First-principles data

* Ni₂GaAs in Pmn2₁, (100) surface, 3.4 Å thick film: DFT (PBEsol) near-Fermi-level density of states (DOS, window half-width ≈ 0.2 eV) 0.803 states/eV per atom
* Ni2ZnCu in Fm-3m, (110) surface, 6.0 Å film: WC (remark: doubtful) near-Fermi-level density of states (DOS, window half-width ≈ 0.2 eV) 0.617 states/eV per atom
* delta-TiH2 in Fm-3m, (111) surface, 12.8 Å film: optB88-vdW near-Fermi-level density of states (DOS, window half-width ≈ 0.2 eV) 0.723 states/eV per atom
* Re₃N in P-6m2: DFT (PBEsol) near-Fermi-level density of states (DOS, window half-width ≈ 0.2 eV) 0.444 states/eV per atom, average electron speed at the Fermi level 6.013 10⁵ m/s
* TiNiGe2 in Pmn21: r2SCAN+rVV10 near-Fermi-level density of states (DOS, window half-width ≈ 0.2 eV) 0.435 states/eV per atom
* TiS in P-6m2, (11-20) surface, 8.2 Å film: optB88-vdW near-Fermi-level density of states (DOS, window half-width ≈ 0.2 eV) 0.832 states/eV per atom
* PtTe₂ in P-3m1, (11-20) surface, 8.1 Å thick film: DFT (LDA) near-Fermi-level density of states (DOS, window half-width ≈ 0.2 eV) 0.596 states/eV per atom
* NaBi, slab model of the (110) surface, thickness ≈ 12 Å, indexed as {100} in the underlying cubic cell, Ag substituted for the outermost Na: PW91 (remark: doubtful) near-Fermi-level density of states (DOS, window half-width ≈ 0.2 eV) 0.489 states/eV per atom